{"compound": "hexagonal NbFeIr6", "space_group": "P-6m2", "method": "HSE06", "remark": "not the ground state", "energy of mixing from NbIr3 and FeIr3 in the P63/mmc structure [meV/atom]": 9.503, "Poisson's ratio (Hill average)": 0.271, "longitudinal speed of sound in a polycrystal [km/s]": 5.504, "transverse speed of sound in a polycrystal [km/s]": 3.083, "elastic Debye temperature [K]": 421.4}